Simulation summary

crystal, symmetry, method, result
monoclinic Ta2Co3Ni2, No. 12, r2SCAN, EFG tensor eigenvalue Vzz for Ta 6.24 ×10²¹ V/m²; ηQ(Ta) 0.42; magnitude of CQ(Ta) 478 MHz; highest Ta NQR frequency 101 MHz; EFG tensor eigenvalue Vzz for Ni -2.41 ×10²¹ V/m²; ηQ(Ni) 0.26
rhombohedral RbTcCl6, No. 166, r²SCAN+rVV10, EFG tensor eigenvalue Vzz for Rb -0.49 ×10²¹ V/m²; ηQ(Rb) 0.00; magnitude of CQ(Rb) 1.57 MHz; highest Rb NQR frequency 0.785 MHz; EFG tensor eigenvalue Vzz for Tc -5.20 ×10²¹ V/m²; ηQ(Tc) 0.00
monoclinic Mg8CuZn2, No. 12, r2SCAN, EFG tensor eigenvalue Vzz for Cu -0.99 ×10²¹ V/m²; ηQ(Cu) 0.94; magnitude of CQ(Cu) 5.28 MHz; highest Cu NQR frequency 3.00 MHz; EFG tensor eigenvalue Vzz for Zn -1.61 ×10²¹ V/m²; ηQ(Zn) 0.90
Sr2Pd3PtSi4, P-4m2, r2SCAN, EFG tensor eigenvalue Vzz for Sr 1.25 ×10²¹ V/m²; ηQ(Sr) 0.52; magnitude of CQ(Sr) 9.18 MHz; highest Sr NQR frequency 1.50 MHz